Computed values

When MgI2(01-11) on top of GaAs(100), coincidence cell 4 is calculated with r2SCAN+rVV10 with HSE06 band edges, the ΔE_v (MgI2 relative to GaAs) is -1.59 eV and the ΔE_c (MgI2 relative to GaAs) is 1.24 eV.
When GeSb2Te4(0001) on top of Ta3N5(001) is calculated with r2SCAN+rVV10 with HSE06 band edges, the ΔE_v (GeSb2Te4 relative to Ta3N5) is 0.400 eV and the ΔE_c (GeSb2Te4 relative to Ta3N5) is -1.61 eV.
We ran r2SCAN+rVV10 with HSE06 band edges on Pnna BiTaO4(110) on P63mc AlN(10-10), fit 2 and found that its ΔE_v (BiTaO4 relative to AlN) is -0.772 eV and its ΔE_c (BiTaO4 relative to AlN) is -2.20 eV.
We ran r2SCAN+rVV10 with HSE06 band edges on Fm-3m SrO(100) on Pca21 HfO2(100) and found that its ΔE_v (SrO relative to HfO2) is 1.05 eV and its ΔE_c (SrO relative to HfO2) is -0.212 eV.
We ran r2SCAN+rVV10 with HSE06 band edges on HfO2(001) [Pbca] on top of Sc2O3(100) and found that its ΔE_v (HfO2 relative to Sc2O3) is -0.697 eV and its ΔE_c (HfO2 relative to Sc2O3) is -0.373 eV.
We ran r2SCAN+rVV10 with HSE06 band edges on Sb2Se3(100) on top of LaInO3(100) and found that its ΔE_v (Sb2Se3 relative to LaInO3) is 1.70 eV and its ΔE_c (Sb2Se3 relative to LaInO3) is -1.31 eV.
When Ca4Al6O13(100) on top of SrTiO3(100) is calculated with r2SCAN+rVV10 with HSE06 band edges, the ΔE_v (Ca4Al6O13 relative to SrTiO3) is -0.923 eV and the ΔE_c (Ca4Al6O13 relative to SrTiO3) is 1.34 eV.
We ran r2SCAN+rVV10 with HSE06 band edges on Sm2O2Te(101) on top of TbPO4(100) (remark: 4f levels left out) and found that its ΔE_v (Sm2O2Te relative to TbPO4) is 3.91 eV and its ΔE_c (Sm2O2Te relative to TbPO4) is -1.97 eV.
When I4/mmm Rb2HgO2(110) on C2/c LaNbO4(010) is calculated with r2SCAN+rVV10 with HSE06 band edges, the ΔE_v (Rb2HgO2 relative to LaNbO4) is 0.676 eV and the ΔE_c (Rb2HgO2 relative to LaNbO4) is -1.19 eV.
We ran r2SCAN+rVV10 with HSE06 band edges on BAs(110) on top of CaF2(111) and found that its ΔE_v (BAs relative to CaF2) is 6.17 eV and its ΔE_c (BAs relative to CaF2) is -1.57 eV.
When BAs(110) on top of Si(110), coincidence cell 2 is calculated with r2SCAN+rVV10 with HSE06 band edges, the ΔE_v (BAs relative to Si) is 0.636 eV and the ΔE_c (BAs relative to Si) is 1.27 eV.
When Ca4Sb2O(001) on top of SnO2(110) is calculated with r2SCAN+rVV10 with HSE06 band edges, the ΔE_v (Ca4Sb2O relative to SnO2) is 3.73 eV and the ΔE_c (Ca4Sb2O relative to SnO2) is 2.24 eV.